Calculated properties

trigonal Al2Co3Si in P-3m1
functional: PBEsol+SOC
density of states N(E) averaged over approximately E_F ± 0.2 eV: 0.466 states/eV per atom
maximum local spin moment: 0.450 μB
maximum on-site orbital magnetic moment (absolute value): 0.016 μB

LaNi2Ga in P63/mmc
functional: DFT-PBEsol
atomic volume: 17.7 A^3/atom

orthorhombic NbS4Se4W3 in Imm2, uniaxial [001] strain of +3%, laterally clamped
functional: r²SCAN+D3(BJ)
density of states N(E) averaged over approximately E_F ± 0.4 eV: 0.289 states/eV per atom
E_strained − E_unstrained: 11.26 meV per atom
σ_uniaxial (tensile > 0): 5.790 GPa

Fe5Pb in P4/mmm
functional: DFT (LDA)
density of states N(E) averaged over approximately E_F ± 0.2 eV: 0.904 states/eV per atom
spin polarization ratio near the Fermi energy: -46.94 %
maximum local spin moment: 2.611 μB